DFT results

Q: What does r²SCAN+rVV10 give for (Sr, Ti) co-doped layered hexagonal GaN with 8.33% Sr and 8.33% Ti on the cation sites, layers held flat (fully relaxed, single Ga40Sr4Ti4N48 SQS)?
A: The effective coordination of Ga atoms is 3.7, the average bond length lav of Ga is 1.966 Å, the effective coordination of Sr atoms is 4.7, the average bond length lav of Sr is 2.355 Å, the effective coordination of Ti atoms is 4.5 and the average bond length lav of Ti is 1.999 Å.

Q: What does r²SCAN+rVV10 give for zinc blende Al0.83Sc0.17N with Ga on 50% of the cation sites (stress-free, one quasi-random Ga24Al16Sc8N48 cell)?
A: The effective coordination of Ga atoms is 4.0, the average bond length lav of Ga is 1.954 Å, the effective coordination of Sc atoms is 4.0, the average bond length lav of Sc is 2.063 Å, the effective coordination of Al atoms is 4.0 and the average bond length lav of Al is 1.900 Å.

Q: What does r²SCAN+rVV10 give for wurtzite GaN alloyed with Zn and Ta at 8.33% and 4.17% of the cation sites, respectively (fully relaxed, single Ga42Zn4Ta2N48 SQS)?
A: The effective coordination of Ga atoms is 4.0, the average bond length lav of Ga is 1.945 Å, the effective coordination of Zn atoms is 4.0, the average bond length lav of Zn is 2.019 Å, the effective coordination of Ta atoms is 3.9 and the average bond length lav of Ta is 1.943 Å.

Q: What does r²SCAN+rVV10 give for (Ca, Nb) co-doped layered hexagonal GaN with 4.17% Ca and 2.08% Nb on the cation sites, layers held flat (fully relaxed, single Ga45Ca2NbN48 SQS)?
A: The effective coordination of Ga atoms is 3.6, the average bond length lav of Ga is 1.950 Å, the effective coordination of Ca atoms is 4.6, the average bond length lav of Ca is 2.242 Å, the effective coordination of Nb atoms is 4.0 and the average bond length lav of Nb is 1.978 Å.

Task: estimate the r²SCAN+rVV10 result for wurtzite GaN with Zn on 25% of the cation sites and Nb on 12.5% of the cation sites (stress-free, one quasi-random Ga30Zn12Nb6N48 cell).
Answer: effective coordination of Ga atoms 3.9, average bond length lav of Ga 1.946 Å, effective coordination of Nb atoms 3.9, average bond length lav of Nb 1.952 Å, effective coordination of Zn atoms 3.9 and average bond length lav of Zn 2.017 Å

Q: What does r²SCAN+rVV10 give for wurtzite GaN alloyed with Zn and Mo at 25% and 8.33% of the cation sites, respectively (fully relaxed, single Ga32Zn12Mo4N48 SQS)?
A: The effective coordination of Ga atoms is 3.8, the average bond length lav of Ga is 1.940 Å, the effective coordination of Mo atoms is 3.9, the average bond length lav of Mo is 1.869 Å, the effective coordination of Zn atoms is 3.7 and the average bond length lav of Zn is 2.008 Å.

Task: estimate the r²SCAN+rVV10 result for Ga0.75Sc0.25N (wurtzite), In content 8.33% of cation sites (fully relaxed, single Ga32Sc12In4N48 SQS).
Answer: effective coordination of Ga atoms 4.0, average bond length lav of Ga 1.959 Å, effective coordination of In atoms 4.0, average bond length lav of In 2.127 Å, effective coordination of Sc atoms 4.0 and average bond length lav of Sc 2.080 Å

Task: estimate the r²SCAN+rVV10 result for Lu-substituted GaN in the layered hexagonal phase, kept flat, with Lu at 41.7% cation-site occupancy (fully relaxed, single Ga28Lu20N48 SQS).
Answer: effective coordination of Ga atoms 3.9, average bond length lav of Ga 2.006 Å, effective coordination of Lu atoms 4.7, average bond length lav of Lu 2.218 Å, effective coordination of N atoms 3.9 and average bond length lav of N 2.078 Å

Q: What does r²SCAN+rVV10 give for GaN (wurtzite), Sc content 12.5% of cation sites (fully relaxed, single Ga42Sc6N48 SQS)?
A: The effective coordination of Ga atoms is 4.0, the average bond length lav of Ga is 1.950 Å, the effective coordination of Sc atoms is 4.0, the average bond length lav of Sc is 2.064 Å, the effective coordination of N atoms is 4.0 and the average bond length lav of N is 1.961 Å.

Task: estimate the r²SCAN+rVV10 result for wurtzite GaN alloyed with Mg and Hf at 8.33% and 8.33% of the cation sites, respectively ((0001) film, εxx = εyy = +2%, single SQS cell (Ga40Mg4Hf4N48)).
Answer: effective coordination of Ga atoms 4.0, average bond length lav of Ga 1.968 Å, effective coordination of Mg atoms 4.0, average bond length lav of Mg 2.084 Å, effective coordination of Hf atoms 4.0 and average bond length lav of Hf 2.058 Å

Task: estimate the r²SCAN+rVV10 result for La-substituted GaN in the layered hexagonal phase, kept flat, with La at 8.33% cation-site occupancy (film constrained in plane to the (0001) net of the wurtzite phase, equibiaxial strain 0%, alloy modeled by one Ga44La4N48 SQS).
Answer: effective coordination of Ga atoms 3.2, average bond length lav of Ga 1.871 Å, effective coordination of La atoms 3.8, average bond length lav of La 2.293 Å, effective coordination of N atoms 3.0 and average bond length lav of N 1.870 Å

Q: What does r²SCAN+rVV10 give for wurtzite GaN with Lu on 33.3% of the cation sites ((0001) film at +3% biaxial strain, one quasi-random Ga32Lu16N48 cell)?
A: The effective coordination of Ga atoms is 3.9, the average bond length lav of Ga is 1.990 Å, the effective coordination of Lu atoms is 4.1, the average bond length lav of Lu is 2.201 Å, the effective coordination of N atoms is 3.7 and the average bond length lav of N is 2.037 Å.

Task: estimate the r²SCAN+rVV10 result for Yb-substituted GaN in the layered hexagonal phase, kept flat, with Yb at 8.33% cation-site occupancy (fully relaxed, single Ga44Yb4N48 SQS).
Answer: effective coordination of Ga atoms 3.6, average bond length lav of Ga 1.953 Å, effective coordination of Yb atoms 4.6, average bond length lav of Yb 2.196 Å, effective coordination of N atoms 3.6 and average bond length lav of N 1.964 Å

Task: estimate the r²SCAN+rVV10 result for wurtzite GaN alloyed with Mg and Mo at 6.25% and 2.08% of the cation sites, respectively (fully relaxed, single Ga44Mg3MoN48 SQS).
Answer: effective coordination of Ga atoms 3.9, average bond length lav of Ga 1.944 Å, effective coordination of Mg atoms 3.9, average bond length lav of Mg 2.037 Å, effective coordination of Mo atoms 4.0 and average bond length lav of Mo 1.872 Å

Task: estimate the r²SCAN+rVV10 result for wurtzite GaN with Sc on 16.7% of the cation sites, with the dopants confined to every second basal plane (stress-free, Ga40Sc8N48 cell).
Answer: effective coordination of Ga atoms 4.0, average bond length lav of Ga 1.953 Å, effective coordination of Sc atoms 4.0, average bond length lav of Sc 2.061 Å, effective coordination of N atoms 3.9 and average bond length lav of N 1.967 Å

Task: estimate the r²SCAN+rVV10 result for w-GaN with 18.8% Si and 6.25% compensating vacancies on the cation sublattice (fully relaxed, single Ga36Si9N48 SQS).
Answer: effective coordination of Ga atoms 3.9, average bond length lav of Ga 1.935 Å, effective coordination of Si atoms 3.8, average bond length lav of Si 1.754 Å, effective coordination of N atoms 3.6 and average bond length lav of N 1.882 Å